Simulation summary

With DFT-PBEsol, we obtain for Nb2ZrSnO8 in I-42m (remark: doubtful: the cell and its end members may not have kept one structure) a mixing enthalpy with respect to P-4m2 NbZrO4 and P-4m2 NbSnO4 of 1.567 meV atom⁻¹.